cubic indium phosphide (InP) (F-43m, no. 216), S substituting for P at an undissociated screw dislocation, Burgers vector 1/2⟨110⟩, line along ⟨110⟩, core structure: glide set, reconstructed with a double period, one defect per 16.7 Å of line / HSE06 on r²SCAN geometries (remark: not checked against measurements) / thermodynamically stable defect charge state at the core, midgap Fermi level: 1 e / most stable charge state in the bulk with the Fermi level at mid-gap: 1 e / charge transition level ε(+1/-1) at the dislocation core, relative to the bulk VBM: 1.09 eV
the reaction SiH2Cl2* → SiHCl2* + H* on Co/Si-terminated CoSi(100) precovered with 0.6 iPr-dad per nm², 1.56 nm² cell, iPr-dad: 1,4-diisopropyl-1,4-diazabutadiene / RPBE//rev-vdW-DF2 (remark: not checked against measurements; an adsorbed state may be short-lived) / reaction energy with each species adsorbed separately: 0.25 eV
amorphous phase of In-Ga-Zn-O with 1:1:4 cation stoichiometry, Zn atom (bonded to 4 O; 3.93 Å from the defect) at an O vacancy (charge +2; the missing O was bonded to 1 In and 2 Zn; nearest metals Zn at 1.9 Å, Zn at 2.2 Å, Zn at 2.6 Å, In at 3.0 Å and In at 3.4 Å) / r²SCAN (remark: not checked against measurements; a learned potential made the glass; without the cell's charged background, about 0.2 eV higher per unit of positive charge; with the core hole its sign may differ) / initial-state Zn 1s core-level binding energy shift relative to the Zn average in the defect-free film: 0.05 eV / Zn 1s binding energy shift in the initial-state approximation, relative to the same atom without the defect: -0.02 eV
wurtzite GaN, B–Sc defect pair (B_{Ga}–Sc_{Ga}), charge +1, spin 1/2, about Cs symmetry, nucleus: Ga with 4 N at 1.92 to 1.96 Å, 1.96 Å from the atom with the most spin / HSE / ⁶⁹Ga nuclear quadrupole coupling eQV_zz/h: 14.9 MHz / quadrupolar asymmetry parameter ηQ: 0.01 / spin-up minus spin-down electron count in the atom's Voronoi cell: -0.003 electrons / site-projected net spin of s character (PAW sphere): -0.005 electrons / l = 1 component of the spin population in the atom's PAW sphere: -0.010 electrons / integrated d spin density inside the atomic PAW sphere: 0.009 electrons
N vacancy near the interface of SiO2 deposited on the polar faces of Al0.25Ga0.75N, 3.9 Å into the Al0.25Ga0.75N from interface 1, the metal face, (0001), of Al0.25Ga0.75N against SiO2, total charge +2, reaction: H in the N vacancy → the vacancy + H on a nearby anion / r²SCAN (remark: one path at one site in one model; the products have a lower arrangement; only H's modes are counted; not checked against measurements) / zero-point energy contribution to the forward reaction barrier for hydrogen (¹H): 0.000 eV / zero-point vibrational energy (ZPVE) correction to the forward barrier height, deuterium case: 0.000 eV / ΔE_ZPE,rev (H): -0.180 eV / zero-point energy correction to the reverse barrier for deuterium: -0.127 eV / reaction ZPE change, products minus reactants, with ¹H: 0.180 eV / ΔZPE of reaction for D: 0.127 eV
extra tantalum atom in fluorosilicate glass (SiOF) with F content of 7%, charge 0, mean over cells' lowest sites / HSE06 on r²SCAN geometries (remark: not checked against measurements; the glass is a bond-switching model) / formation energy with μ_Ta set to the energy of an isolated Ta atom: -3.70 eV
α-cristobalite SiO2(101) with 4.9 single silanols per nm², band of the bend of OH bonded to Hf and O (the higher in wavenumber of 2 such; one mode per cell) at the reacting site after the step O-HfCl3* + H2O2 → O-HfCl2(OOH)* + HCl (earlier: HfCl4 binds at O-H and loses Cl as HCl), 1.6 nm² cell / rev-vdW-DF2 (remark: such values missed their lab check in r2SCAN+rVV10; the product may have lower forms) / wave number (harmonic): 1232 cm-1
diamond cubic Si (Fd-3m, no. 227), Bi–Se defect pair (Bi_{Si}–Se_{Si}), charge 0, spin 1/2, about C3v symmetry, nucleus: Se with 3 Si at 2.42 to 2.44 Å and 1 Bi at 3.16 Å, part of the defect, 2.42 Å from the atom with the most spin / PBEsol on HSE06 geometries (remark: probably depends on the cell's size; the isotropic part lacks core polarization; in a test radical the isotropic part was over 25% off the all-electron value) / isotropic ⁷⁷Se hyperfine coupling constant: 578 MHz / anisotropic ⁷⁷Se hyperfine coupling constant b (A∥ = a + 2b): 13.5 MHz
HfZrO4 (Pc), C on O's site next to W on Hf's site, polar orthorhombic phase, Hf and Zr in alternate (001) planes, charge -1, spin 1/2, on the O site with 1 Hf and 2 Zr at a mean 2.11 Å, about C1 symmetry, nucleus: Zr with 6 O at 2.10 to 2.28 Å and 1 C at 2.15 Å, 3.53 Å from the atom with the most spin / HSE (remark: not checked against measurements) / CQ(⁹¹Zr): -24.4 MHz / quadrupolar asymmetry parameter ηQ: 0.58
heavily doped InSb (F-43m) with 3.12% substitution of In by Sc ([Sc] = 4.5×10²⁰ cm⁻³), periodic array of neutral dopants, at the undoped r2SCAN+rVV10 lattice, no spin-orbit coupling / LAK on r²SCAN geometries (remark: the same calculation in HSE06 missed its lab check) / theoretical doped-minus-undoped band gap difference using the host-like band edges: 0.158 eV
h-BN, Al–C defect pair (Al_{B}–C_{B}), at the measured lattice, charge 0, spin 1/2, about C1 symmetry, nucleus: B with 3 N at 1.43 to 1.44 Å, 2.47 Å from the atom with the most spin / r²SCAN on HSE06 geometries (remark: in a test radical the isotropic part was over 25% off the all-electron value) / isotropic hyperfine parameter a for ¹¹B: 4.37 MHz / b(¹¹B) (A∥ = a + 2b): 1.96 MHz
Ga2O3 glass, reaction Ga-O + H2 → Ga-H + H-O of one molecule with one Ga-O bond, at one 1.84 Å bond picked as typical, with the attacked Ga bonded to 5 O, and the leaving O to 3 Ga at angles of 99° and 129° to the bond / r²SCAN+rVV10 (remark: this method missed its lab check on reaction energies; a learned potential made the glass; the search is unsure in glasses with a metal; reducing the cations instead may be far more favourable; the attacked bond doesn't fully break) / free energy change of the reaction at 25 °C with every gaseous species at 1 bar: 1.45 eV / free energy change of the reaction at 400 °C with every gaseous species at 1 bar: 1.93 eV / free energy change of the reaction at 900 °C with every gaseous species at 1 bar: 2.58 eV